crystal; case; functional; remark; substitutional B energy relative to the most stable B site there [eV]; energy of interstitial B above the most favourable B configuration there [eV]
boron diffusion along the coincidence-site-lattice interface between copper (111) and titanium-terminated TiN(111); near-coincidence 4:3 cell, rotated through 30°, TiN layer under -2.4% and -2.4% in-plane strain; PBEsol; "the same calculation in r2SCAN missed its lab check; an idealized interface"; 0.29; 0.00